DFT results

adsorbed Si₂Cl₆ on the silicon-terminated (111) surface of C54-phase TiSi₂ already bearing 13.2 fluorine adatoms per square nanometer, periodic surface cell of 1.36 square nanometres / RPBE//rev-vdW-DF2 (remark: the same calculation in rev-vdW-DF2 missed its lab check on clean surfaces; the surface itself rearranges; the layer rearranges into a lower form than its reference; the layer has a lower arrangement that the search missed; the search may have missed a lower arrangement of the layer; may include a further rebuilding of the surface; the layer is metastable) / binding energy to the surface (negative if bound) 0.31 eV / adsorption energy difference from the bare surface (positive if weaker) -0.07 eV
SiH2(NHtBu)2 adsorbed on Ge(100)-(2×1), with one OH and one H on each dimer, and every OH on the same side of the row, molecularly adsorbed at 0.39 per nm² / HSE06-D3//r²SCAN+rVV10 (remark: not checked against measurements; at best metastable, as a reacted form is lower in r2SCAN+rVV10) / ΔE_ads (negative means binding) -1.05 eV